DFT results

LDA predicts that Sr4SiGe3F4 (Pm) has a mean electron mass of 0.08 m_e.
LDA predicts that a neutral Va_P center (site 1 of 4) in In2GaBP4 (Pm) (32-atom cell, from the pure elements) (remark: doubtful: it includes the strain energy of another functional's geometry) has a defect formation energy of 0.79 eV.
vdW-DF gives GeS2 (P42/nmc) a calculated band gap of 0.73 eV. As measured, GeS2 (phase not stated) has a band gap of 3.4 eV.
r²SCAN gives a neutral Pt_Cu center in MoPt9Cu2 (P4/mmm) (48-atom cell) a density of states within about 0.4 eV of the Fermi level of 0.952 states/eV per atom.
GGA-PBEsol predicts that the (10-10) surface of PdNiCu2 (R-3m) (6.7 Å film) has a work function of 4.91 eV.
PET-OMat-S (machine-learned potential) gives Ba4CrCuF12 (C2/m) a volume of 16.8 Å³/atom.
r²SCAN predicts that a neutral Va_Cu center in Pd6AuCu2Sn3 (Pmmm) (24-atom cell) has a density of states within about 0.4 eV of the Fermi level of 0.383 states/eV per atom.
HSE predicts that Sr3PdSn3Bi2 (P31m) has a density of states within about 0.4 eV of the Fermi level of 0.405 states/eV per atom.
GGA-PBEsol gives TaRhCoZn (I-4m2) a density of states within about 0.4 eV of the Fermi level of 0.408 states/eV per atom.
HISS+SOC gives PbCd3S4 (Cm) a calculated band gap of 2.34 eV.
LDA predicts that a Te_Se center in AgCu8Se6 (R-3) (1 in 12) has a density of states within about 0.4 eV of the Fermi level of 0.528 states/eV per atom.
r²SCAN gives a neutral Sr interstitial in SrPd2In (R-3m) (32-atom cell, from the pure elements) a defect formation energy of 1.21 eV.